DFT results

| Compound | Symmetry | Theory | Remark | Result |
|---|---|---|---|---|
| CrNi9Ge2 | P4/mmm | r²SCAN | the magnetic order is undecided | maximum on-site magnetic moment 2.27 μB; saturation magnetization 0.17 T; magnitude of the spin polarization at the Fermi level 42 %; energy by which FM order is favored over the best competing order 1 meV per magnetic atom |
| SrLa2Co3O9 | P-1 | r²SCAN | - | maximum on-site magnetic moment 2.70 μB; saturation magnetization 0.48 T; energy by which FM order is favored over the best competing order 49 meV per magnetic atom |